Calculated properties

tetragonal AsGaGe$_2$Si$_4$ in I-42m by r2SCAN → V/N 21.4 Å3/atom
K2NaLaTc2O10 in P-4m2 by r2SCANh → net spin moment 0.00 μB/atom
tetragonal Al$_2$MgP$_4$Sn in I-4 by r2SCAN → V/N 22.6 Å3/atom
orthorhombic SiTe in Cmc2$_1$ by G0W0 from r2SCAN (with r2SCAN's spin-orbit coupling added) → calculated minimum direct band gap (G0W0+SOC) 1.32 eV, calculated difference between the direct and fundamental band gaps (G0W0+SOC) 0.19 eV
orthorhombic F$_{17}$H$_8$Li$_8$Mg$_6$Rb$_5$ in Amm2 by r2SCAN+rVV10 → incompressibility 61 GPa
ErCoB2 in Pnma by r2SCAN (remark: 4f levels left out) → calculated lowest direct bandgap 0.11 eV
Sn5Sb6 in R-3m by r2SCAN, from the Fermi surface → mean free-carrier plasma frequency ω$_{pl}$ 6.35 eV
monoclinic O$_4$PuTl in P2$_1$/c by r2SCAN → net spin moment 0.00 μB/atom
hexagonal CrCu$_3$Ga$_2$O$_6$ in P6$_3$/mcm by r2SCAN+U → largest atomic magnetic moment 2.46 Bohr magnetons, magnetization 0.00 T, energy by which FM order is favored over the best competing order -4 meV per magnetic atom
rhombohedral As$_2$CaGaO$_2$YZn in R3m by HSE06 with spin-orbit coupling where it matters, over all directions → effective mass of electrons 0.15 m₀
monoclinic AgFeO$_6$Pt$_2$ in C2/m, temperature: 300 by Boltzmann equation in PET-OMat, on a structure that the potential relaxed and DFT didn't → isotropic average of the lattice thermal conductivity κ$_l$ at 300 K from MLP-based BTE calculations 20.62 W m⁻¹ K⁻¹, lattice thermal conductivity along the most conductive direction at 300 K from the Boltzmann transport equation with a machine-learned potential 27.59 W m⁻¹ K⁻¹, phonon thermal conductivity κ$_{ph}$ in the direction where it is lowest, from the Boltzmann equation with an ML potential at 300 K 7.88 W m⁻¹ K⁻¹, lattice thermal conductivity anisotropy ratio κ$_{max}$/κ$_{min}$ at 300 K (BTE, machine-learned potential) 3.50, direction-averaged LTC in the isotopically pure limit at 300 K (MLP-based phonon BTE) 20.87 W m⁻¹ K⁻¹, MLIP-BTE average phonon linewidth normalized by frequency at 300 K 0.89 %
tetragonal Hg$_6$NaZn in I-42m by r2SCAN+rVV10 → density 10.90 g cm⁻³, energy relative to competing phases 114 meV atom⁻¹, cohesive energy of the solid 0.91 eV/atom, N(E$_F$) 0.31 per eV per atom
orthorhombic Ba$_2$GaLaSe$_3$Te$_2$ in Ima2 by a learned potential, harmonic, on a structure that the potential relaxed and DFT didn't → MLIP-predicted lowest ω$_{opt}$(Γ) (< 0 if imaginary) 27 cm⁻¹, highest Γ-point phonon frequency without LO-TO splitting (machine-learning potential) 264 cm⁻¹, lowest phonon frequency at cell-doubling wavevectors from a machine-learning potential (negative if imaginary) -18 cm⁻¹, wavenumber of the largest imaginary mode from a machine-learned force field (written as negative, 0 if absent) -18 cm⁻¹, upper limit of the phonon spectrum predicted by an ML potential 282 cm⁻¹
orthorhombic Ca$_4$N$_5$Sc$_3$ in Immm by r2SCAN → density 3.03 g cm⁻³, energy relative to competing phases 126 meV atom⁻¹, cohesive energy of the solid 5.11 eV/atom, N(E$_F$) 0.18 per eV per atom
rhombohedral CsLaTe$_2$ in R-3m, temperature: 600, bands: hse06, doping: 21 by Boltzmann transport at a constant relaxation time (r2SCAN's bands fitted to HSE06's, with spin-orbit coupling) → thermopower at 600 K for hole doping of 10²¹ cm⁻³ within the constant scattering time approximation 76 μV K⁻¹, conductivity mass for p-type doping of 10²¹ cm⁻³ at 600 K 1.47 m₀, Fermi surface complexity factor at a hole concentration of 10²¹ cm⁻³ and 600 K 0.8, maximum p-type power factor at 600 K (τ = 10 fs) 11.4 μW/(cm K²), best-axis power factor S²σ at optimal hole doping at 600 K for a relaxation time of 10 fs 14.2 μW/(cm K²), thermoelectric power factor (PF) anisotropy ratio, best/worst axis, with hole doping optimised for the best axis (T = 600 K) 2.7
orthorhombic La$_2$O$_5$Sn in Pnma, (210) face by r2SCAN → E$_{vac}$ − E$_{VBM}$ 6.02 eV